Formula  Symmetry  Case  experiment  Theory  Remark  Electron affinity [eV]
wurtzite BP  P6₃mc  (10-10) facet, 5.5 Å film  -  GGA-PBE  -  4.56
TiO₂  P3₁21  (10-11) facet, 7.8 Å film  TiO2 (phase not stated): electron affinity 3.9 eV  HSE  -  4.05
InSbSTe₂  R3m  two-dimensional structure, 2 layers  -  LDA  doubtful  5.48
TiSnF8  Cmmm  sheet, 1 layer  -  LDA  -  7.07
In₃AsSb₂  Imm2  (010) facet, 20.3 Å film  -  HSE  -  4.21
C  Fd-3m  (111) facet, 10.3 Å film, hydrogen-capped  -  LDA  -  0.99
ordered PbS₀.₆Se₀.₂Te₀.₂  R3m  (11-20) facet, 6.4 Å film  -  GGA-PBEsol  -  3.99
ordered In₀.₅Ga₀.₅N  P3m1  (11-20) facet, 10.1 Å film  -  WC  -  4.52
Al₃InSc₂N₆  P31m  (10-10) facet, 14.8 Å film  -  GGA-PBEsol  -  2.20
MgSnAs2  R3m  (11-20) surface, 4.3 Å film  -  BLYP  -  3.90
ThCl₄  I4₁/amd  (110) facet, 17.9 Å film  -  HSE03  -  3.94
TiS₂  P-3m1  two-dimensional structure, 1 layer  -  r²SCAN+rVV10  -  5.80
Mo2S3Se  C2/m  sheet, 2 layers  -  LDA  -  4.51
ordered In₀.₅Ga₀.₅Se  R3m  two-dimensional structure, 1 layer  -  r²SCAN+D4  doubtful  4.09
BN  P-6m2  two-dimensional structure, 2 layers  BN (cubic, F-43m): electron affinity -0.3 eV  rev-vdW-DF2  doubtful  1.65
ZnTe  F-43m  (110) surface, 8.6 Å film  ZnTe (zincblende, F-43m): electron affinity 3.53 eV  GGA-PBEsol  -  3.33